SnSi3O8 in C2
functional: SevenNet-l3i5 (machine-learned potential)
lowest zone-center optical phonon frequency (negative if imaginary): 59.59 1/cm

β-cristobalite SiO2 in Fd-3m, [111] axis strained uniaxially by -2.4%
functional: DFT-LDA
lowest zone-center optical phonon frequency (negative if imaginary): -119.0 1/cm

Pt2PdNiSi4 in Pm
functional: MACE-MPA-0 (machine-learned potential)
lowest zone-center optical phonon frequency (negative if imaginary): 56.31 1/cm

Sr2SbNbO6 in P4/mmm
functional: PET-OMat-S (machine-learned potential)
lowest zone-center optical phonon frequency (negative if imaginary): -102.6 1/cm

BaSrTi2O6 in Amm2, -2.4% biaxial strain in the (001) plane
functional: SevenNet-l3i5+D3(BJ) (machine-learned potential)
lowest zone-center optical phonon frequency (negative if imaginary): 102.4 1/cm

Cu3Al in P4/mmm, -1.5% uniaxial strain along [001]
functional: GGA-PBE
lowest zone-center optical phonon frequency (negative if imaginary): 150.6 1/cm

NaLaSn2O6 in Imm2
functional: SevenNet-0 (machine-learned potential)
lowest zone-center optical phonon frequency (negative if imaginary): 40.18 1/cm

ordered GaP0.2As0.8 in R3m
functional: GFN1-xTB (tight binding)
lowest zone-center optical phonon frequency (negative if imaginary): 37.89 1/cm

Ga2AlSbAs2 in P3m1, -3% strain along the [11-20] axis, no transverse cell relaxation
functional: PET-OMat-S+D3(BJ) (machine-learned potential)
lowest zone-center optical phonon frequency (negative if imaginary): 42.87 1/cm

ordered K0.5Na0.5H in P4/mmm, shear strain of +3% between the [110] and [001] directions
functional: PET-OMat-S (machine-learned potential)
lowest zone-center optical phonon frequency (negative if imaginary): -122.4 1/cm

RuTe2 in Pa-3
functional: PET-OMat-S (machine-learned potential)
lowest zone-center optical phonon frequency (negative if imaginary): 92.20 1/cm

L12 NbCo3 in Pm-3m, -3% equibiaxial strain in (001)
functional: PET-OMAD-S (machine-learned potential)
lowest zone-center optical phonon frequency (negative if imaginary): 183.4 1/cm

ordered Cd0.5Hg0.5Te in P3m1, +1.5% equibiaxial strain in (0001)
functional: DFT-LDA
lowest zone-center optical phonon frequency (negative if imaginary): 22.91 1/cm

Sc2Al2C2Ge in R3m
functional: SevenNet-0 (machine-learned potential)
lowest zone-center optical phonon frequency (negative if imaginary): 58.35 1/cm

AuCuSnBi in P3m1, -2% equibiaxial strain in (11-20)
functional: SevenNet-l3i5 (machine-learned potential)
lowest zone-center optical phonon frequency (negative if imaginary): 48.61 1/cm

ordered Si0.5Ge0.5 in P-3m1, +1.6% equibiaxial strain in (11-20)
functional: GFN1-xTB (tight binding)
lowest zone-center optical phonon frequency (negative if imaginary): 71.27 1/cm